Computed values

| formula | symmetry | system | method | remark | result |
|---|---|---|---|---|---|
| quartz (silica) | P3_221, #154 | B_Si center, charge +1, spin 1, about C2 symmetry, nucleus: Si with 4 O at 1.60 to 1.66 Å, 3.55 Å from the atom with the most spin, mean of 2 alike | r2SCAN on HSE06 geometries | a lower, rearranged state exists; HSE06, which gave the structure, may spread the hole too far | net spin on the atom (in its Voronoi cell) -0.002 electrons |
| diamond cubic Si | Fd-3m | In on Si's site next to a vacancy of Si, charge 0, spin 1/2, about C2h symmetry, nucleus: Si with 3 Si at 2.35 to 2.38 Å and 1 In at 2.86 Å, with the most spin, mean of 2 alike | DD-PBE0 on HSE06 geometries | sensitive to the k-mesh | net spin on the atom (in its Voronoi cell) 0.177 electrons |
| zircon-type hafnium silicate | - | V_O–V_Si complex, charge -3, spin 1/2, about Cs symmetry, nucleus: Si with 4 O at 1.62 Å, 3.64 Å from the atom with the most spin | PBEsol on HSE06 geometries | - | net spin on the atom (in its Voronoi cell) 0.005 electrons |
| zinc-blende SiGe | F-43m | vacancy of Ge next to a vacancy of Si, an ordered alloy, charge -2, spin 1, about Cs symmetry, nucleus: Si with 4 Ge at 2.40 to 2.42 Å, 8.06 Å from the atom with the most spin, mean of 2 alike | PBEsol on HSE06 geometries | not a gapped ground state in this method | net spin on the atom (in its Voronoi cell) 0.016 electrons |
| zinc blende gallium arsenide | F-43m, #216 | As_i center, charge 0, spin 1/2, about Cs symmetry, nucleus: Ga with 4 As at 2.35 to 2.50 Å, 2.35 Å from the atom with the most spin | PBEsol on HSE06 geometries | - | net spin on the atom (in its Voronoi cell) 0.015 electrons |
| 4H-silicon carbide | - | As_Si–V_C complex, 4H polytype, charge 0, spin 1/2, on the hexagonal site of Si and the quasi-cubic site of C, about Cs symmetry, nucleus: Si with 4 C at 1.88 to 1.90 Å, 3.06 Å from the atom with the most spin, mean of 2 alike | DD-PBE0 on HSE06 geometries | - | net spin on the atom (in its Voronoi cell) 0.018 electrons |
| anatase titanium dioxide | I4_1/amd, #141 | Cu_Ti center, charge 0, spin 3/2, about C2v symmetry, nucleus: Ti with 6 O at 1.88 to 1.98 Å, 3.75 Å from the atom with the most spin, mean of 2 alike | DD-PBE0 on HSE06 geometries | a lower, rearranged state exists | net spin on the atom (in its Voronoi cell) 0.017 electrons |
| monoclinic ZrO2 | P21/c | interstitial Zr, charge -1, spin 1/2, about C1 symmetry, nucleus: Zr with 6 O at 2.13 to 2.48 Å and 2 Zr at 2.63 to 2.67 Å, part of the defect, 2.67 Å from the atom with the most spin | PBEsol on HSE06 geometries | - | net spin on the atom (in its Voronoi cell) 0.206 electrons |
| rutile tin dioxide | - | V_Sn center, charge -1, spin 1/2, about C1 symmetry, nucleus: Sn with 6 O at 1.92 to 2.25 Å, 3.0 Å from the atom with the most spin | r2SCAN on HSE06 geometries | the state is in doubt | net spin on the atom (in its Voronoi cell) -0.002 electrons |
| β-silicon nitride | - | V_Si–O_i complex, charge -3, spin 1/2, about Cs symmetry, nucleus: Si with 4 N at 1.72 to 1.74 Å, 4.1 Å from the atom with the most spin, mean of 2 alike | hybrid DFT (HSE06) | - | net spin on the atom (in its Voronoi cell) 0.001 electrons |
| monoclinic hafnium oxide | P2_1/c, #14 | W_i center, charge -3, spin 1/2, about C1 symmetry, nucleus: Hf with 7 O at 2.10 to 2.27 Å and 1 W at 2.57 Å, 2.57 Å from the atom with the most spin | r2SCAN on HSE06 geometries | this charge is never the stable one | net spin on the atom (in its Voronoi cell) 0.162 electrons |
| zinc blende indium phosphide | - | O_P center, charge 0, spin 1/2, about Td symmetry, nucleus: P with 4 In at 2.55 to 2.58 Å, 4.09 Å from the atom with the most spin, mean of 12 alike | hybrid DFT (HSE06) | - | net spin on the atom (in its Voronoi cell) 0.022 electrons; net s spin on the atom (in its PAW sphere) 0.003 electrons; net p spin on the atom (in its PAW sphere) 0.009 electrons; net d spin on the atom (in its PAW sphere) 0.001 electrons |
| diamond-cubic germanium | - | V_Ge–V_Ge complex, at the measured lattice, charge -2, spin 1, about C2h symmetry, nucleus: Ge with 4 Ge at 2.45 to 2.49 Å, 2.49 Å from the atom with the most spin, mean of 4 alike | DD-PBE0 on HSE06 geometries | the ground state is unsure; probably depends on the cell's size | net spin on the atom (in its Voronoi cell) 0.025 electrons |
| monoclinic IGZO | P2/m, #10 | N_O–V_O complex, Ga and Zn ordered in rows, charge 0, spin 1/2, on the O site with 2 Ga and 2 Zn at a mean 1.99 Å and the O site with 2 Ga and 2 Zn at a mean 2.03 Å, about C1 symmetry, nucleus: In with 6 O at 2.14 to 2.22 Å, 3.6 Å from the atom with the most spin | PBEsol on HSE06 geometries | this charge is never the stable one | net spin on the atom (in its Voronoi cell) 0.005 electrons |
| sinoite (disilicon dinitride oxide) | - | N_O–V_O complex, charge +2, spin 1/2, about Cs symmetry, nucleus: Si with 1 O at 1.62 Å and 3 N at 1.72 to 1.73 Å, 3.22 Å from the atom with the most spin, mean of 2 alike | r2SCAN on HSE06 geometries | - | net spin on the atom (in its Voronoi cell) 0.000 electrons |
| wurtzite aluminum nitride | - | C_Al center, charge 0, spin 1/2, about Cs symmetry, nucleus: Al with 4 N at 1.87 to 1.94 Å, 2.76 Å from the atom with the most spin, mean of 2 alike | DD-PBE0 on HSE06 geometries | - | net spin on the atom (in its Voronoi cell) 0.011 electrons |